Computed values

According to r²SCAN+U, Mn3WO6(02-21) (space group No. 148) (O-terminated, with Mn2O beneath, from the bulk band edges) has an E_vac − E_CBM of 3.27 eV.

According to hybrid DFT (HSE06), BaMgNiF6(10-10) (space group No. 163) (terminated by Ni (out of MgNi), with a half layer of F, a half layer of F, Mg (out of MgNi) and Ba2F4 beneath, from the bulk band edges) has an E_vac − E_CBM of 1.10 eV.

According to hybrid DFT (HSE06), the (101) surface of HgBeTe2 (space group I-42d) (ending in half a plane of Te over Hg, from the bulk band edges) has an E_vac − E_CBM of 3.90 eV.

At the hybrid DFT (HSE06) level, the (001) surface of LaCuZr2N4 (space group Cmcm) (ending in half a plane of LaCuN over N, from the bulk band edges) shows an E_vac − E_CBM of 2.63 eV.

According to hybrid DFT (HSE06), the (110) surface of Cu2Ga2TeSe3 (space group C2) (ending in Cu over Se, from the bulk band edges) has an E_vac − E_CBM of 4.27 eV.

At the hybrid DFT (HSE06) level, BaGdAuSe3(010) (space group No. 63) (terminated by a half layer of Ba, with 2 Se beneath, from the bulk band edges) shows an E_vac − E_CBM of 0.95 eV.

According to DFT (r2SCAN), the (01-12) surface of rhombohedral K2Sn2O3 (space group R-3m) (ending in K2O over Sn2O2, from the bulk band edges) has an E_vac − E_CBM of 0.64 eV.

According to DFT (r2SCAN), the (111) surface of SnGeF6 (space group Fm-3m) (ending in half a plane of Sn over 3 F, from the bulk band edges) has an E_vac − E_CBM of 3.11 eV.

At the hybrid DFT (HSE06) level, Sr6Sc2Al4O15(201) (space group No. 5) (terminated by a half layer of SrO, with SrAlO beneath, from the bulk band edges) shows an E_vac − E_CBM of 0.04 eV.

At the DFT (r2SCAN) level, the (01-1) surface of ZnP4O11 (space group P-1) (ending in O (out of 3 O) over 2 O (out of 3 O) and O, from the bulk band edges) shows an E_vac − E_CBM of 3.90 eV.

According to hybrid DFT (HSE06), the (110) surface of Cd4BeTe5 (space group I-4) (ending in half a plane of Te over Cd, from the bulk band edges) has an E_vac − E_CBM of 4.13 eV.

At the DFT (r2SCAN) level, NdP5(010) (space group No. 11) (NdP-terminated, with P beneath, from the bulk band edges) (remark: 4f levels left out) shows an E_vac − E_CBM of 4.06 eV.

According to hybrid DFT (HSE06), BaCu2GeS4(10-10) (space group No. 152) (S-terminated, with Ge beneath, from the bulk band edges) has an E_vac − E_CBM of 2.97 eV.

At the DFT (r2SCAN) level, KScMo2O8(10-12) (space group No. 164) (terminated by a half layer of O, with a half layer of O and MoO2 beneath, from the bulk band edges) shows an E_vac − E_CBM of 3.95 eV.

At the hybrid DFT (HSE06) level, Ba3SrMo4O16(001) (space group No. 1) (Ba-terminated, with O and O beneath, from the bulk band edges) shows an E_vac − E_CBM of 1.01 eV.

According to r²SCAN+rVV10, PuBr3-type DyCl3(021) (Cl-terminated, with Dy beneath, from the bulk band edges) (remark: 4f levels left out) has an E_vac − E_CBM of 4.07 eV.

According to DFT (r2SCAN), the (0001) surface of BaSr2MgSi2O8 (space group P-3m1) (ending in half a plane of BaO2 over Si, from the bulk band edges) has an E_vac − E_CBM of 0.15 eV.

At the DFT (r2SCAN) level, orthorhombic SrCuO2(010) (O-terminated, with Sr beneath, from the bulk band edges) shows an E_vac − E_CBM of 1.83 eV.

According to DFT (r2SCAN), SrSiTeO6(0001) (space group No. 149) (terminated by a half layer of Sr, with 3 O beneath, from the bulk band edges) has an E_vac − E_CBM of 0.12 eV.

At the DFT (r2SCAN) level, the (011) surface of CoGe (space group Pnma) (ending in Ge over Co, from the bulk band edges) shows an E_vac − E_CBM of 4.26 eV.

At the hybrid DFT (HSE06) level, CdSO4(112) (space group No. 63) (O-terminated, with O and O beneath, from the bulk band edges) shows an E_vac − E_CBM of 4.02 eV.

According to DFT (r2SCAN), AgGeTaO5(001) (space group No. 15) (terminated by a half layer of AgGeO, with O beneath, from the bulk band edges) has an E_vac − E_CBM of 4.51 eV.

According to hybrid DFT (HSE06), GaVO4(20-1) (space group No. 12) (O-terminated, with V and O beneath, from the bulk band edges) has an E_vac − E_CBM of 3.84 eV.

At the hybrid DFT (HSE06) level, Zn2Ge2AsP3(11-1) (space group No. 5) (ZnGeP2-terminated, with ZnGeAsP beneath, from the bulk band edges) shows an E_vac − E_CBM of 3.71 eV.

According to DFT (r2SCAN), CuBe2GaSe4(110) (space group No. 121) (Be2Se2-terminated, with CuGaSe2 beneath, from the bulk band edges) has an E_vac − E_CBM of 3.51 eV.

At the hybrid DFT (HSE06) level, LaAuOSe(001) (space group No. 67) (terminated by a half layer of Au, with Se beneath, from the bulk band edges) shows an E_vac − E_CBM of 4.36 eV.

According to hybrid DFT (HSE06), scheelite LaNbO4(101) (LaO-terminated, with O beneath, from the bulk band edges) has an E_vac − E_CBM of 0.51 eV.

At the DFT (r2SCAN) level, marcasite-type RuSb2(010) (Sb-terminated, with Ru beneath, from the bulk band edges) shows an E_vac − E_CBM of 4.94 eV.

At the hybrid DFT (HSE06) level, Ba3Sc(CO3)F7(010) (space group No. 63) (terminated by a half layer of F, with C beneath, from the bulk band edges) shows an E_vac − E_CBM of 1.76 eV.

At the DFT (r2SCAN) level, SrRuTaO6(10-11) (space group No. 149) (terminated by 2 O, with Ta beneath, from the bulk band edges) shows an E_vac − E_CBM of 5.05 eV.

According to hybrid DFT (HSE06), La2Ti4O11(100) (space group No. 15) (O-terminated, with La beneath, from the bulk band edges) has an E_vac − E_CBM of 2.47 eV.

According to hybrid DFT (HSE06), the (010) surface of CaAgF3 (space group Pnma) (ending in AgF over F, from the bulk band edges) has an E_vac − E_CBM of 3.26 eV.